With ωB97X-D3(BJ), we obtain for the gas-phase abstraction SiH3N(CH3)2 + F → SiH3N(CH2)(CH3) + HF an entropy change of the reaction at 298 K and 1 bar of 26.9 J/(mol K) and a ZPE contribution to the enthalpy of reaction of -12.2 kJ/mol. Calculations on an O atom (bonded to 4 Ga; 2.72 Å from the defect) at interstitial H (charge -1; as H on metal; nearest metals Ga at 1.6 Å, Ga at 2.0 Å, Ga at 2.7 Å, Ga at 2.9 Å and Ga at 2.9 Å) in amorphous-phase Ga2O3 with DFT (r2SCAN) (remark: not checked against measurements; a learned potential made the glass; usually not the lowest form at this charge; without the cell's charged background, about 0.2 eV higher per unit of positive charge; with the core hole its sign may differ) yield an O 1s binding energy shift without final-state effects, relative to the O average in the defect-free film of 0.23 eV and an O 1s binding energy shift in the initial-state approximation, relative to the same atom without the defect of -0.16 eV. With HSE06 on r²SCAN geometries, we obtain for an O atom (bonded to 1 Ga and 2 Zn; 3.61 Å from the defect) at interstitial H (charge +1; as a hydroxyl; nearest metals Ga at 2.4 Å, Ga at 2.5 Å, Ga at 2.9 Å, Ga at 3.0 Å and Ga at 3.0 Å) in amorphous gallium zinc oxide with an atomic Ga:Zn ratio of 5:1 (remark: such values missed their lab check; a learned potential made the glass) a ¹⁷O C_Q of 5.34 MHz. With r²SCAN+rVV10, we obtain for Pd_5 adsorbed on pristine CoSi2(111) with an outermost Si-Co-Si trilayer (lowest form found, unreacted with the surface) (remark: this method missed its lab check; a larger cell may hold a lower, longer shape) an average adatom–adatom binding energy per atom of the cluster, isolated-adatom reference (positive = attractive) of -0.42 eV, a single-atom removal energy, referenced to an isolated adatom on the surface of -0.22 eV and an Eb = (E_slab + n E_atom − E_cluster/slab)/n of 5.01 eV. Calculations on solid Co(C13H14) (C13H14 has SMILES c1c[cH-]c(CCCc2ccc[cH-]2)c1) (molecular crystal, space group Pc, 2 formula units per primitive cell) with rev-vdW-DF2 (remark: this method missed its lab check on differences between like compounds; this functional's sublimation energies depend on the pseudopotentials) yield an energy of the gas-phase optimised molecule relative to the isolated molecule in its crystal conformation of -0.6 kJ/mol. Calculations on the band of the N-H stretch of weakly hydrogen-bonded NH bonded to three Ga (one mode per cell) at the reacting site after the step N-H* + SiMe3(NMe2) → N-SiMe3* + HNMe2 on GaN(10-10) surface with each top-layer Ga capped by one NH2 and each top-layer N by one H (1.0 nm² cell) with DFT (PBEsol) (remark: not checked against measurements; another conformer than in r2SCAN+rVV10; the product may have lower forms) yield an integrated IR absorption intensity per cell, polarised along the surface normal of 5.6 km/mol. Calculations on an O atom (bonded to 1 In and 3 Zn; 2.88 Å from the defect) at interstitial H (charge +1; as a hydroxyl; nearest metals Zn at 2.3 Å, Zn at 2.5 Å, In at 2.7 Å, In at 2.7 Å and In at 2.7 Å) in amorphous indium zinc oxide with an atomic In:Zn ratio of 1:2 with HSE06 on r²SCAN geometries (remark: such values missed their lab check; a learned potential made the glass) yield a ¹⁷O C_Q of 2.54 MHz. Calculations on the (Mg(Si)–F(C)) defect complex in 4H-SiC (4H polytype, charge -1, on the C site with 4 Si at 1.89 Å and the Si site with 4 C at 1.89 to 1.90 Å, atom: Mg with 1 F at 1.90 Å and 3 C at 2.06 Å, part of the defect) with HSE06 ΔSCF on r²SCAN geometries (remark: such values missed their lab check, which had only other elements; the frozen core may make Mg's shifts 10 to 20% too large) yield a Mg 2p core-level binding energy shift relative to substitutional Mg on the Si site in charge state -2 of 1.20 eV. With r²SCAN+rVV10, we obtain for a freestanding (0001)-oriented α-Al2O3 (corundum structure, R-3c) film 7 cation layers thick (indexed on a 4.8 × 4.8 × 13.0 Å cell, 2×2 cell, bare, doped with 1 In for Al per 78 Å² cell, dopants in the middle layers) (remark: not checked against measurements) a layer-resolved mean bond-vector change on doping, cation layer 1 from either surface, face-averaged of 0.01 Å, a layer-resolved mean bond-vector change on doping, cation layer 2 from either surface, face-averaged of 0.01 Å, a layer-resolved mean bond-vector change on doping, cation layer 3 from either surface, face-averaged of 0.04 Å and a layer-resolved mean bond-vector change on doping, cation layer 4 from either surface, face-averaged of 0.07 Å. Calculations on a Ga atom (neighbours O at 1.84, 1.85 and 1.86 Å; H at 1.62 Å; nearest metal Zn at 3.02 Å; 1.62 Å from the defect) at an O vacancy holding two H (charge +2; as one H on metal and a hydroxyl; the missing O was bonded to 2 Ga and 1 Zn; nearest metals Ga at 1.7 Å, Zn at 2.0 Å, Ga at 2.9 Å, Zn at 3.0 Å and Ga at 3.3 Å) in amorphous gallium zinc oxide with an atomic Ga:Zn ratio of 1:5 with DFT (r2SCAN) (remark: not checked against measurements; a learned potential made the glass; without the cell's charged background, about 0.2 eV higher per unit of positive charge; with the core hole its sign may differ) yield a Ga 1s binding energy shift without final-state effects, relative to the Ga average in the defect-free film of 0.60 eV and a Ga 1s binding energy shift in the initial-state approximation, relative to the same atom without the defect of 0.43 eV. Calculations on the etch step (*O)SiCl3 + HF(g) → *OH + SiCl3F(g) (HF breaking the last Si-O back bond; once the site has reacted with 2 HCl) on α-cristobalite SiO2(101) with 4.9 Cl per nm² (1.63 nm² cell) with rev-vdW-DF2//r²SCAN+rVV10 (remark: r2SCAN+rVV10 missed its lab check on barriers) yield an activation energy Ea with respect to the adsorbed reactant state of 0.84 eV, a ΔE‡ measured from the separated reactants of 0.58 eV, an activation energy of the reverse reaction starting from the adsorbed products of 0.96 eV and a largest forward energy span between any two states of the reaction profile, including desorption of 0.84 eV. With r²SCAN+rVV10//rev-vdW-DF2, we obtain for HCOOH(ads) → CHOH(ads) + O(ads) on Ir(111) at a CO precoverage of 7.8 nm⁻² (1.03 nm² cell) (remark: not checked against measurements; the layer rearranges into a higher form than its reference, and a lower one may exist) a surface reaction energy ΔE, each adsorbate in its own cell of 0.71 eV.